## tetragonal ZnCu2GeTe4 (space group I-42m), Si(Te) center, on 1 of 16 sublattice sites
r²SCAN+rVV10 results
substitution energy: 1.78 eV

## monoclinic SrB2F8 (space group C2/m), Si(B) center, on 1 of 8 sublattice sites
DFT-r2SCAN results
substitution energy: 2.20 eV

## 3R-niobium(IV) selenide, Bi(Se) center (site 1 of 2), on 1 of 32 sublattice sites
PET-MAD-S 1.6 (machine-learned potential) results
remark: doubtful: it includes the strain energy of another functional's geometry
substitution energy: 2.12 eV

## NaLiBe2P2 (space group P-3m1), Au substituting for Be, 1 in 8
MACE-MPA-0 (machine-learned potential) results
substitution energy: 1.17 eV

## chalcopyrite AgAlS2, Er substituting for Ag, 1 in 8
PET-OMat-S (machine-learned potential) results
substitution energy: -0.60 eV

## rocksalt titanium(III) nitride, Na(Ti) center, on 1 of 27 sublattice sites
AM05 results
remark: doubtful: it includes the strain energy of another functional's geometry
substitution energy: 3.63 eV

## TiCrN2 (space group P-3m1), Sn substituting for Cr (site 1 of 2), 1 in 12
PET-OMat-S (machine-learned potential) results
remark: not the ground state
substitution energy: 3.45 eV

## orthorhombic Ga5InP4As2 (space group C222), Zn(Ga) center (site 1 of 3), on 1 of 10 sublattice sites
DFT-PBEsol results
substitution energy: 0.76 eV

## rhombohedral intermetallic Mg2Pd3Sn2 (space group R3m), Cd(Pd) center (site 2 of 3), on 1 of 12 sublattice sites
SCAN results
remark: doubtful: it includes the strain energy of another functional's geometry
substitution energy: 1.95 eV

## trigonal Mo3NbSSe7 (space group P3m1), Cl(S) center, on 1 of 4 sublattice sites
SCAN+rVV10 results
remark: doubtful: it includes the strain energy of another functional's geometry
substitution energy: 0.72 eV

## tetragonal calcium indium gallium nitride (Ca2InGaN2) (space group P4mm), Y(Ca) center (site 1 of 2), on 1 of 8 sublattice sites
GAM results
substitution energy: -1.13 eV

## tetragonal cobalt nickel antimonide (CoNi2Sb) (space group P4/mmm), Si(Sb) center, on 1 of 8 sublattice sites
r²SCAN+SOC results
substitution energy: -1.10 eV

## Cs4HCl2Br (space group P2/m), Ba substituting for Cs (next to 2 Br, 3 Cl and 1 H), 1 in 16
DFT-PBEsol results
substitution energy: 0.70 eV

## rhombohedral Tl3TeO3F3 (space group R3), Zn(Tl) center (next to 3 F and 3 O), on 1 of 9 sublattice sites
DFT-PBEsol results
substitution energy: -0.02 eV

## orthorhombic magnesium lead sulfide (Mg3Pb5S8) (space group Amm2), Bi(Mg) center (site 1 of 2), on 1 of 6 sublattice sites
DFT-PBEsol results
remark: doubtful: it relaxed to a cell whose proportions differ from the given one's by over 8%
substitution energy: 2.62 eV

## tetragonal Al4InP2As3 (space group I-4m2), Cd(In) center, on 1 of 5 sublattice sites
DFT-HSE06 results
substitution energy: 1.23 eV